Compound & System & Theory & Remark & Hf 4f7/2 chemical shift referenced to the substrate's own Hf 4f7/2 line [eV] \\
\hline
bare monoclinic HfO2(001) & surface Hf atom (bonded to 6 O and H; 1.2 Å below the adsorbate-free surface's top heavy atom) beside intact adsorbed Si2H6, coverage 0.95 per nm² & HSE06 ΔSCF on r²SCAN+rVV10 geometries & its lab check passed, but had no case like this; the surface is metastable, as it has a lower form; at best metastable, as a reacted form is lower; a bond of the surface opens; less sure for a transition metal in a compound & 0.01 \\